Computed values

[GGA-PBEsol] RuNiGeSi [P21] (remark: doubtful: it includes the strain energy of another functional's geometry): enthalpy of formation = -0.50 eV atom⁻¹
[GGA-PBEsol] Co₂NdGe₂(101) slab [I4/mmm, no. 139], 7.3 Å slab (remark: not the ground state): average nearest-neighbor distance ⟨d_NN⟩ = 2.413 Å, height difference between the highest and lowest nuclei in the film = 6.442 Å, shortest nearest-neighbor distance = 2.230 Å
[GGA-PBEsol] TiHf₂S₆ [C2/m, no. 12], 2D sheet, 2L: conduction band minimum below the vacuum level = 5.77 eV
[GGA-PBE] BaMn₂As₂ (barium manganese arsenide) [I4/mmm, no. 139], (101)-oriented surface, 11.2 Å slab (remark: not the ground state): DOS within ~0.2 eV of E_F = 0.628 states/eV per atom, spin polarisation near the Fermi level = -12.37 %, largest on-site spin moment = 2.957 μ_B